Simulation summary

r2SCAN predicts that Co5Pd in P-3m1 has a density of states within about 0.2 eV of the Fermi level of 0.766 states/eV per atom, a spin polarisation near the Fermi level of -63.69 % and a largest spin moment on one atom of 2.008 μB. PET-OMat-S (machine-learned potential) predicts that substitutional Al on the Mg site (Al_Mg) (site 1 of 2) in Mg2La in P6_3/mmc (1 in 24) has a substitution energy of -0.52 eV. MACE-MPA-0 (machine-learned potential) gives substitutional Hg on the Ga site (Hg_Ga) (4-fold site) in Ca2TaIr4Ga3 in C222 (1 in 9) a substitution energy of 1.91 eV. HSE06 predicts that a neutral vacancy on the As sublattice (V_As) in InGaNAs in Pmm2 (32-atom cell, from the pure elements) (remark: doubtful: it includes the strain energy of another functional's geometry) has a defect formation energy of -0.11 eV. HSE06 predicts that the ordered Ta0.8Nb0.2W (101) surface in P4/mmm (9.4 Å film) (remark: doubtful: it includes the strain energy of another functional's geometry) has a surface energy of 3.66 J/m². r2SCAN predicts that Ti3VC2P2 in P3m1 has a density of states within about 0.4 eV of the Fermi level of 0.436 states/eV per atom. PBEsol gives VGe3O8 in Immm (remark: doubtful) a hole mass (harmonic mean over directions) of 2.115 m_e. HSE06 gives Sr4Ca2Pt3Li3 in P1 an energy of formation of -0.52 eV per atom.